Calculated properties

amorphous InGaZnO4, O atom (bonded to 1 In and 2 Zn at 1.88 to 2.07 Å), defect-free, quenched sample 5; HSE06 on r2SCAN geometries (remark: such values missed their lab check; a learned potential made the glass); ¹⁷O C_Q 2.90 MHz